Q: What does WC give for CsCl-type MgLa?
A: The calculated band gap is 0.00 eV.
As measured, MgLa (Pm-3m) has a band gap of 0 eV (a metal, no gap).

Task: estimate the LAK result for Pd₂Ga₃ (space group P3̄m1, no. 164).
Answer: density of states within about 0.2 eV of the Fermi level 0.267 states/eV per atom